## GaMe3 adsorbed on bare monoclinic HfO2(-111), molecular adsorbate, areal density 0.76 nm⁻²
r2SCAN+rVV10 results
minimum C-Hf distance between adsorbate C and surface Hf: 2.63 Å
minimum Ga-O distance between adsorbate Ga and surface O: 1.94 Å
maximum change in Ga–C bond length upon adsorption: 0.125 Å

## CHCHCH adsorbed on Hf/N-terminated HfN(100)
rev-vdW-DF2 results
remark: the program warned about an electronic state
nearest surface Hf distance from adsorbate C: 2.26 Å
longest carbon-hydrogen bond length in the adsorbate: 1.11 Å
intra-adsorbate C–C bond length: 1.42 Å